Compound  Symmetry  Case  Method  Remark  Result
HfZrO4  Pc  Si on Hf's site next to a vacancy of O, on the O site with 2 Hf + 2 Zr neighbours at a mean 2.19 Å, net spin 1 μB at charge +1 and 0 μB at charge 0, in a metastable form at charge 0  HISS  one charge is never the lowest (negative U); this method missed its lab check  transition level above valence band (+1/0) 4.88 eV; transition level below conduction band (+1/0) 1.62 eV
reaction Ir(C2H4)2(Cp)* → Ir(C2H4)(Cp)* + C2H4* on Ir(111) precovered with 5.0 O per nm²  -  slab cell with a surface area of 1.61 nm²  rev-vdW-DF2  this method missed its lab check on clean surfaces' barriers; the clean surface's value is doubtful  energy of the transition state less that on the clean surface, both relative to the gas 0.15 eV
zinc-blende GaAs  F-43m  defect pair of a Si-for-As substitution and a Ga-on-As antisite (SiAs–GaAs), charge 0, spin 1/2, about C1 symmetry, nucleus: As with 4 Ga at 2.45 to 2.47 Å, 4.04 Å from the atom with the most spin  PBEsol on HSE06 geometries  sensitive to the k-mesh; the isotropic part lacks core polarization; in a test radical the isotropic part was over 25% off the all-electron value  isotropic ⁷⁵As hyperfine coupling a 25.9 MHz; axial ⁷⁵As hyperfine coupling b (A∥ = a + 2b) 20.4 MHz
atomic I adsorbed on Si-terminated MnP-type RhSi(011) (axes b < a < c) precovered with 12.6 Si per nm²  -  slab cell with a surface area of 1.58 nm²  optB88-vdW//rev-vdW-DF2  the same calculation in rev-vdW-DF2 missed its lab check on clean surfaces; the search may have missed a lower arrangement of the layer  adsorption energy (negative if bound) -2.56 eV; change in adsorption energy from the clean surface (positive if weaker) -0.02 eV